Compound	Symmetry	Case	Method	Result
Zr4AlSi	I422	-	r2SCAN	volume 20.2 Å³ per atom
monoclinic Ba3 C5 F2 La2 O15	C2/m, No. 12	-	r2SCAN	mean Bader basin volume (Ba) 23.7 Å³; mean Bader basin volume (La) 17.3 Å³; mean Bader basin volume (C) 3.2 Å³; mean Bader basin volume (O) 14.1 Å³; mean Bader basin volume (F) 15.0 Å³
tetragonal Au2 La1 Y1	P4/mmm, No. 123	-	r2SCAN	unscreened plasma energy of free electrons 4.83 eV; least unscreened plasma energy over polarisations 3.71 eV; lowest plasmon 11.85 eV; plasmonic quality −ε1/ε2 at 633 nm 0.26; sunlight absorbed by an opaque piece 38 %; daylight through a 10 nm film 34 %
hexagonal Fe1 P1 Sc1	P-62m, No. 189	-	r2SCAN	electrons per atom (filled shells, Sc 3d) 2.1; band centre from the Fermi level (filled shells, Sc 3d) -2.65 eV; electrons per atom (filled shells, Fe 3d) 6.9; band centre from the Fermi level (filled shells, Fe 3d) -2.06 eV; electrons per atom (filled shells, P 3p) 4.0; band centre from the Fermi level (filled shells, P 3p) -4.37 eV
monoclinic K2 Np1 Pu1 Te4	P2/m, No. 10	-	r2SCAN+rVV10	site moments (Np) 3.83 μB; site moments (Pu) 5.01 μB
hexagonal C2 Ge1 Hf4 Zn1	P-6m2, No. 187	-	r2SCAN	absorption of a small sphere in water (400 to 700 nm) 18 μm²/μm³; absorption of a small sphere in water (700 to 1350 nm) 6.5 μm²/μm³
cubic F6 Ga1 Pa1	Fm-3m, No. 225	-	r2SCAN shifted to the HSE06 gap	onset of direct absorption at 10 per μm 5.28 eV; direct absorption at 589 nm 0.00 per μm; efficiency of an ideal solar cell 0.5 μm thick by direct absorption 0.0 %
FeNi14Ir	Amm2	-	r2SCAN	nearest neighbours (Ni–Ni) 2.45 Å; nearest neighbours (Fe–Ni) 2.49 Å; nearest neighbours (Ni–Ir) 2.49 Å
tetragonal Ta1 Ti2 Zn2	I4/mmm, No. 139	-	r2SCAN	mean Bader charge (Ti) 0.92 e; mean Bader charge (Ta) -0.80 e; mean Bader charge (Zn) -0.52 e
trigonal As2 Br6 Cl3 Rb3	P-3m1, No. 164	-	r2SCAN+rVV10	volume 30.5 Å³ per atom
tetragonal Au8 Ga1	I4/mmm, No. 139	-	r2SCAN	plasma frequency 7.00 eV; rms Fermi velocity 10.3 ×10⁵ m/s; resistivity times mean free path 10.8 ×10⁻¹⁶ Ω m²; lowest plasma frequency 6.83 eV; highest plasma frequency 7.32 eV; resistivity times mean free path along best axis 9.78 ×10⁻¹⁶ Ω m²
cubic Ag1 Fe4 Zr1	F-43m, No. 216	-	r2SCAN	states at the Fermi level per eV per atom of its element (Zr 4d) 0.43; states at the Fermi level per eV per atom of its element (Fe 3d) 0.21; states at the Fermi level per eV per atom of its element (Ag 4d) 0.029
orthorhombic Co1 Mo1 O6 Te1	P21212, No. 18	-	r2SCAN+U+rVV10	quadrupole coupling size (Mo) 4.71 MHz; highest NQR line (Mo) 1.33 MHz; field gradient Vzz (Te) -50.7 ×10²¹ V/m²; field gradient's asymmetry (Te) 0.62
hexagonal Ir1 Ni1	P-6m2, No. 187	iridium-193 Mössbauer spectra	r2SCAN	isomer shift against Ir metal (Ir) 0.62 mm/s
monoclinic Co1 Cr1 Se3 Tl1	P21/m, No. 11	-	r2SCAN	electron mass (along b) 1.2 m_e; electron mass (along a) 2.7 m_e; electron mass (normal to the ab plane) 12 m_e
orthorhombic Ni1 Pt1 Y6	Pmc21, No. 26	-	r2SCAN	resistivity times mean free path along worst axis 50.1 ×10⁻¹⁶ Ω m²; spin polarisation of current -7 %